With r2SCAN meta-GGA, we obtain for BaSrP2O7 (Pnma, No. 62) a Bader volume averaged over Ba sites of 23.9 Å3, a Bader volume averaged over Sr sites of 17.1 Å3, a Bader volume averaged over P sites of 2.9 Å3 and a Bader volume averaged over O sites of 16.7 Å3.